With rev-vdW-DF2, we obtain for the band of the rock of CH3 bonded to Si (the highest in wavenumber of 3 such; 2 modes per cell) at the reacting site after the step O-H* + SiMe3(OEt) → O-SiMe2(OEt)* + CH4 on α-cristobalite SiO2(101) with 4.9 single silanols per nm² (1.6 nm² cell) (remark: not checked against measurements; the product may have lower forms) an out-of-plane IR intensity per cell of 21 km/mol.